Crystal & Symmetry & Method & Cell volume per atom [Å3/atom] \\
\hline
triclinic Lu4Hf3O12 & P-1 & hybrid DFT (HSE06) & 13 \\